Computed values

According to GGA-PBEsol, the (010) monoclinic ordered Mg0.25Zn0.75S0.25Se0.75 surface (Cm, #8) (6.0 Å thick film) has a surface energy γ of 0.45 J m-2.

According to HSE, the (100) tetragonal ordered W0.75Mo0.25 surface (I4/mmm, #139) (6.7 Å thick film) (remark: doubtful: it includes the strain energy of another functional's geometry) has a surface energy γ of 3.75 J m-2.

According to HSE, the (010) orthorhombic Hf2WTiO8 surface (Cmm2, #35) (10.1 Å thick film) (remark: doubtful: it includes the strain energy of another functional's geometry) has a surface energy γ of 0.77 J m-2.

At the PBEsol+D3(BJ) level, the (11-20) trigonal LaAuAsH surface (P3m1, #156) (13.0 Å thick film) (remark: doubtful: it includes the strain energy of another functional's geometry) shows a surface energy γ of 1.52 J m-2.

According to DFT-LDA, the (110) tetragonal Au5Ag4Al surface (P4/mmm, #123) (8.3 Å thick film) (remark: doubtful: it includes the strain energy of another functional's geometry) has a surface energy γ of 1.49 J m-2.

According to GGA-PBEsol, the (001) monoclinic Sr4IrPd surface (C2/c, #15) (12.8 Å thick film) has a surface energy γ of 0.46 J m-2.

At the HSE level, the (100) paramontroseite VO2 surface (Pnma, #62) (13.9 Å thick film) (remark: doubtful: it includes the strain energy of another functional's geometry) shows a surface energy γ of 0.61 J m-2.

According to r²SCAN, the (100) surface of BaCaLa (P4/nmm) (5.9 Å film) has a surface energy γ of 0.54 J m-2.